1. the reaction HCOOH* → HCOO* + H* on Ru(0001) precovered with 1.3 (EtCp) per nm², 1.59 nm² cell: optB88-vdW//rev-vdW-DF2 (remark: not checked against measurements) reaction energy (each species adsorbed separately) -1.18 eV
2. clean molybdenum (110) surface, reaction HfCp(NMe2)3 → Hf(C5H5)(NMe2)2* + NMe2* (HfCp(NMe2)3 = (cyclopentadienyl)tris(dimethylamido)hafnium), surface cell area 1.12 nm²: optB88-vdW//r2SCAN+rVV10 (remark: not checked against measurements) reaction energy (from the separated reactants to the adsorbed products, with the surface annealed) -3.28 eV
3. a-SiO2 (4.1 OH/nm²), reaction O-H* + MoOCl4 → O-MoOCl3* + HCl at a full inhibitor layer of butylphosphonic acid (bound by BuPO3H2 + OH* → PC4H10O3* + H2O; 3.4 per nm²), surface cell area 1.45 nm²: HSE06-D3(BJ)//r2SCAN+rVV10 (remark: not checked against measurements; one patch of a glass that a learned potential made; the slab has a lower form) reaction energy (from the separated reactants to the separated products) 0.92 eV
4. elementary step SiH3Cl* + * → SiH2Cl* + H* on tetragonal MoSi2(112) with Si termination: r2SCAN+rVV10//rev-vdW-DF2 (remark: not checked against measurements) reaction energy (each species adsorbed separately) -1.24 eV
5. reaction cyclo[C(CF3)CHC(CF3)OSiO]* → SiOC(CF3)(CHC(CF3)(O))* on Rh(111): optB88-vdW//rev-vdW-DF2 (remark: not checked against measurements) reaction energy (each species adsorbed separately) 0.13 eV